Simulation summary

[r²SCAN] InGaZnO4 quenched into the amorphous state at 270 K ps⁻¹, O atom (bonded to 1 In, 1 Ga and 1 Zn; 3.92 Å from the defect) at an O vacancy holding one H (charge -1; as H on metal; the missing O was bonded to 2 In and 1 Ga; nearest metals Zn at 1.7 Å, In at 2.0 Å, In at 2.5 Å, Zn at 3.0 Å and Ga at 3.5 Å) (remark: such values missed their lab check; a learned potential made the glass; it may ionize in a larger cell; metals trap two of the electrons, and in HSE06 such forms are almost never as stable as charge +1): ¹⁷O C_Q = 4.20 MHz, EFG asymmetry parameter η = 0.37
[ωB97M-V/SMD//B3LYP-D4] first transition state in the aqueous cleavage of the Si-O bond of Si(CH3)-O at a corner of the cage Si4O6, whose other corners bear H (a cluster model of a low-k organosilicate) by H3PO4, 3 further explicit waters, etchant at 1 mol/L, associative path; at this point: Si-O forms and H transfer: Si-O Wiberg bond order (bond to the leaving group) = 0.55, partial charge on the central Si from IAO population analysis = 1.74 e, IAO partial charge of the leaving oxygen atom = -1.03 e, WBI of the forming Si–O bond = 0.38
[HSE06 ΔSCF on r2SCAN+rVV10 geometries] clean (100) surface of silicon with p(2×2) ordering of buckled dimers, B atom (in BF2; bonded to 2 F, and to Si of the surface) of reacted BF3 (split into BF2 (on Si) and F (on Si)), θ = 0.85 nm⁻² (remark: its lab check passed, but had no case like this; other products may be lower; less sure, as electrons probably drifted into a level that the hole pulls down): B 1s binding energy (referenced to the vacuum level of the adsorbate-free surface, calibrated to one measured line) = 197.43 eV
[B3LYP-D4/C-PCM with no outer waters] aqueous [Cr(C4H4O6)(H2O)4]⁺, octahedral, quartet, ligand bound by 1 alcohol O and 1 carboxyl O, protonated at alcohol O and carboxyl O; ligand, in any protonation state: L-tartrate: bond length from Cr to the ligand's alcohol O = 1.871 Å, bond distance between the chromium centre and the carboxyl O donor atom = 1.938 Å, shortest chromium–water bond length = 2.016 Å, longest Cr–O(aqua) distance = 2.073 Å
[r2SCAN-D4//ωB97X-D3(BJ)] the gas-phase dissociative electron attachment e⁻ + HNMe2 → CH2NHMe + H⁻, parent molecule: dimethylamine (remark: not checked against measurements): thermochemical threshold at 0 K = 3.01 eV
[r²SCAN] V_O with 2 added F near the a-HfO2/a-SiO2 interface, d_int = 0.3 Å (in a-HfO2, from interface #1) (remark: one site in one model; shallow levels aren't counted): q for E_VBM ≤ E_F ≤ E_CBM in a-HfO2 = 0.00 e
[CCSD(T)//ωB97X-D3(BJ)] gas-phase Al(SiH3)Cl fragmentation yielding AlCl and SiH3 (remark: not checked against measurements): bond dissociation energy (BDE) at 0 K = 0.98 eV
[r2SCAN+rVV10] Mg/Si co-substituted wurtzite GaN with cation-site fractions of 25% Mg and 25% Si, 0 GPa, one Ga24Mg12Si12N48 quasirandom supercell, spatially uniform +P to −P switching through P6_3/mmc: mean distance moved by the anions relative to the cations = 1.230 Å, effective anion charge averaged over the switching path = -2.99 e
[RPBE-D3//r2SCAN+rVV10] O2 bound to hydroxylated bixbyite-phase In2O3(111), areal density of bridging OH 3.4/nm², molecular adsorption, coverage 0.56 nm⁻² (remark: not checked against measurements): adsorption energy, negative when adsorption is favourable = -0.14 eV
[detailed balance with unit sticking on rev-vdW-DF2] CpH adsorbed on Si-terminated TaSi2(10-12) (remark: this method missed its lab check on binding energies): log10 k_des (s⁻¹) at 200 °C = 5.3, log10 k_des (s⁻¹) at 300 °C = 7.5, log10 k_des (s⁻¹) at 400 °C = 9.1
[HISS] a regular Si-Si bond with added F near the interface of nitrided SiO2 on Si(001), 1.2 Å into the Si from interface 1 (remark: one site in one model; not checked against measurements): E_bind (isolated F atom reference, E_F = E_VBM(Si), > 0 if bound) = 5.00 eV, F detachment energy to a free atom (electron chemical potential at Si midgap, positive if bound) = 4.30 eV, binding energy E_b with respect to a free F atom (E_F at the Si CBM, E_b > 0 if bound) = 4.10 eV
[r²SCAN] a-In–Ga–Zn–O with cation ratio In:Ga:Zn = 4:1:1, In atom (bonded to 6 O; 2.23 Å from the defect) at an O vacancy (charge +2; the missing O was bonded to 3 In and 1 Ga; nearest metals In at 2.2 Å, In at 2.3 Å, In at 2.4 Å, Ga at 2.4 Å and In at 3.1 Å) (remark: not checked against measurements; a learned potential made the glass; without the cell's charged background, about 0.2 eV higher per unit of positive charge; with the core hole its sign may differ): In 1s binding energy shift in the initial-state approximation, relative to the In mean in the pristine film = 0.72 eV, In 1s binding energy shift without final-state effects, relative to the same atom in the absence of the defect = 0.78 eV
[HSE06 on r2SCAN geometries] amorphous In-Zn oxide (In:Zn = 5:1), O atom (bonded to 3 In and 1 Zn; 2.45 Å from the defect) at an O vacancy (charge +2; the missing O was bonded to 4 In and 1 Zn; nearest metals Zn at 2.2 Å, In at 2.5 Å, In at 2.6 Å, In at 2.7 Å and In at 2.8 Å) (remark: such values missed their lab check; a learned potential made the glass; the sign means little, as η is near 1): ¹⁷O C_Q = 1.47 MHz
[rev-vdW-DF2] BMe3 adsorbed on bare TiN(100), molecular adsorption, coverage 0.86 nm⁻² (remark: the same calculation in r2SCAN+rVV10 missed its lab check): adsorption energy, negative when adsorption is favourable = -0.85 eV
[B2GP-PLYP-D3(BJ)//ωB97X-D3(BJ)] gas-phase dissociative ionization e⁻ + WCl5(OEt) → WCl5 + OEt⁺ (rearranged) + 2 e⁻ (remark: not checked against measurements): thermochemical threshold at 0 K = 9.41 eV
[r2SCAN+rVV10] bare Rh(111), reaction N2H4 → NH2* + NH2* (dissociative adsorption), 0.99 nm² cell (remark: not checked against measurements; r2SCAN+rVV10's magnetism here may be an artefact): energy of adsorption before reaction, with negative values for bound states = -1.72 eV, reaction energy with the separated reactants as the zero of energy, to the product = -3.10 eV
[r2SCAN-D4//ωB97X-D3(BJ)] gas-phase dissociative ionization e⁻ + ZnEt2(NHMe2) → ZnEt2 + HNMe2⁺ + 2 e⁻ (remark: not checked against measurements): thermochemical threshold at 0 K = 8.40 eV
[r2SCAN+rVV10] Hf2Si2O5N2 in the amorphous state, reaction Hf-N + H2O → Hf-OH + H-N of one molecule with one Hf-N bond, at one 2.12 Å bond picked as typical, with the attacked Hf bonded to 3 O and 2 N, and the leaving N to 1 Si and 2 Hf at angles of 99° and 135° to the bond, in the product (remark: a learned potential made the glass; other bonds change too; the attacked bond doesn't fully break): QTAIM charge of the attacked Hf center = 2.58 e, net Bader charge on the departing N = -1.75 e, Bader charge on the O atom of the molecule = -1.31 e, partial charge (Bader) on the transferred H = 0.39 e
[HSE06 on r2SCAN geometries] a-In–Ga–Zn–O with cation ratio In:Ga:Zn = 1:1:2, In atom (bonded to 6 O; 3.73 Å from the defect) at an O vacancy holding one H (charge +1; as H on metal; the missing O was bonded to 1 In, 1 Ga and 2 Zn; nearest metals Zn at 1.9 Å, Zn at 1.9 Å, In at 2.3 Å, Ga at 2.9 Å and Ga at 3.6 Å) (remark: such values missed their lab check, which had only other elements; a learned potential made the glass): ¹¹⁵In quadrupole coupling C_Q (eQV_zz/h) = -267 MHz
[ωB97M-V//ωB97X-D3(BJ)] gas-phase dissociative electron attachment e⁻ + HfCl2(NEtMe) → HfCl2⁻ + NEtMe (remark: not checked against measurements): thermochemical threshold at 0 K = 2.66 eV
[LDA] Mg-substituted Pbca HfO2 (antipolar orthorhombic), Mg/(all cations) = 9.38%, compensating O vacancy site fraction = 4.69%, 0 GPa, Hf29Mg3O61 quasirandom supercell, single configuration (remark: not checked against measurements): relative energy with respect to the ferroelectric Pca2_1 phase = -14.0 meV per formula unit
[HSE06 + Boltzmann transport with a constant mean free path] LaTe2 (space group Pma2), r2SCAN structure, axes b < a < c (remark: not checked against measurements; without dispersion, so weakly bound layers or chains may lie too far apart; its Fermi surface is small, so slight doping could change this greatly): orbital contribution to the transverse MR ratio (3-axis avg., B·λ = 100 T·nm) = 8.4 %, orbital contribution to the transverse MR ratio (3-axis avg., B·λ = 1000 T·nm) = 230 %, orbital contribution to the longitudinal magnetoresistance at Bλ = 100 T nm, averaged over x, y and z = 0.068 %, orbital contribution to the longitudinal magnetoresistance at Bλ = 1000 T nm, averaged over x, y and z = 0.76 %
[r2SCAN ΔSCF] 4H-SiC (space group P63mc, #186), H–Ge defect pair (H_i–Ge_Si), 4H polytype, charge +1, on the Si site with 4 C at 1.89 to 1.90 Å, atom: C with 1 H at 1.11 Å, 3 Si at 1.93 to 2.03 Å and 1 Ge at 2.04 Å, 1.1 Å from the defect (remark: such values missed their lab check; it made C-H's shift too negative): C 1s core-level shift relative to the same site in the perfect crystal = 1.47 eV, C 1s BE shift referenced to the mean over C sites in the pristine host = 1.50 eV
[scalar-relativistic Hartree-Fock] isolated system of one neutral helium atom and one neutral palladium atom, lowest-energy state found, classical scattering from the repulsive branch, as a function of c.m. collision energy (remark: not checked against measurements): transport cross section at 100 eV = 1.51 Å², transport cross section at 300 eV = 0.789 Å², transport cross section at 1000 eV = 0.336 Å², transport cross section at 3000 eV = 0.121 Å²
[PBE0-D3(BJ) on r2SCAN+rVV10 geometries] amorphous silicon oxycarbide with 9% C and no H (modelled as Si42C10O64), one He atom, at one cell's lowest site, centred 2.94 Å from the nearest atom of the undisturbed glass, closest contact He to O 2.94 Å (remark: not checked against measurements; the glass is a bond-switching model): dissolution energy (referenced to the free gas, negative if favorable) = -0.05 eV
[PBE0-D3(BJ)//ωB97X-D3(BJ)] gas-phase dissociation RuMe4 → RuMe3 + CH3 (remark: not checked against measurements): bond dissociation energy (BDE) at 0 K = 2.59 eV
[harmonic transition-state theory on r2SCAN+rVV10//rev-vdW-DF2] TaNF4(ads) → TaNF3(ads) + F(ads) on ε-TaN(10-11) (N termination) (remark: the same calculation in rev-vdW-DF2 missed its lab check on barriers): log₁₀ of the forward rate constant k_f (s⁻¹) at 200 °C = 10.0, log₁₀ of the forward rate constant k_f (s⁻¹) at 300 °C = 10.5, log₁₀ of the forward rate constant k_f (s⁻¹) at 400 °C = 10.9, lg(k_rev/s⁻¹) at 300 °C, site-normalised, unit coverages = 0.7
[r2SCAN-D4//ωB97X-D3(BJ)] the gas-phase dissociation AlCl2(OEt) → AlCl2 + OEt (remark: not checked against measurements; a structure keeps a stray imaginary mode): bond dissociation energy (BDE) at 0 K = 4.52 eV
[RPBE//rev-vdW-DF2] OOH adsorbate on Ir(111) (remark: the same calculation in rev-vdW-DF2 missed its lab check; some starts fell apart, so it may be short-lived): energy of formation from H2O(g) and H2(g) = 3.80 eV
[ωB97X-D3(BJ)] oxidative addition IrH(CO)3(g) + H2O(g) → IrH2(OH)(CO)3(g): oxygen–hydrogen distance across the broken bond in the product = 2.57 Å, product Mayer bond order for the broken oxygen–hydrogen bond = 0.00, interatomic distance R(Ir-O) of the newly created bond in the product = 2.04 Å, Ir–O Mayer bond order in the product (new bond) = 0.74, interatomic distance R(Ir-H) of the newly created bond in the product = 1.60 Å, Ir–H Mayer bond order in the product (new bond) = 0.83
[r2SCAN-D4//ωB97X-D3(BJ)] gas-phase dissociative ionization e⁻ + WOF4(NHMe2) → WOF3(NHMe2) + F⁺ + 2 e⁻ (remark: not checked against measurements): thermochemical threshold at 0 K = 22.79 eV
[ωB97M-V//r2SCAN+rVV10] H-terminated Ge(001)-(2×1), reaction Si2H6(g) + H* → SiH3* + SiH4(g) (exchange with a surface group; the two bonds swap partners) at a surface Ge atom, 2.56 nm² supercell (remark: not checked against measurements): energy of adsorption before reaction, with negative values for bound states = -0.51 eV, E(separated products) − E(separated reactants) = -0.47 eV, energy change from separated reactants to products still adsorbed on the surface = -0.72 eV, desorption energy of the gaseous product = 0.25 eV